At the PET-OMat-S (machine-learned potential) level, Hf3ZnCo2Ga3 (P-6) shows a GH of 63.53 GPa, a modulus of elasticity (Hill average) of 164.8 GPa, a highest Gamma-point phonon wavenumber of the calculated cell of 254.1 cm^-1, a Poisson's ratio νH in the Hill approximation of 0.297, an isotropic aggregate VP of 4.515 km s⁻¹ and a transverse elastic wave velocity in the polycrystal of 2.426 km s⁻¹.
According to PBE0, the neutral indium self-interstitial in Sc2YInO6 (R3) (supercell size: 40 atoms) has a theoretical ε(lowest unoccupied) − ε(highest occupied) of 2.049 eV, a total magnetic moment per cell of 1 μB and a maximum spin magnetic moment on a single atom of 0.083 μB.
According to DFT (PBE), the (0001) facet of hcp copper (P6_3/mmc) (6.2 Å thick layer) (remark: doubtful: it includes the strain energy of another functional's geometry) has a γ_surf of 1.32 J m-2. Experimentally, Cu (fcc, Fm-3m) has a mean surface energy of 1.7 J/m².
According to HSE06@PBE, xenotime YPO4 (I41/amd) has a theoretical width of the largest electronic gap close to EF of 7.982 eV and a theoretical ε(lowest unoccupied) − ε(highest occupied) of 7.982 eV. In the lab, it shows a band gap of 8.1 eV.